Calculated properties

According to RPBE, the (0001) surface of Pd3Pb2S2 [R-3m] has a γ_surf of 0.20 J m-2.
At the r²SCAN+rVV10 level, the (30-31) surface of LaPt4Ga6 [P-6m2] shows a γ_surf of 1.45 J m-2.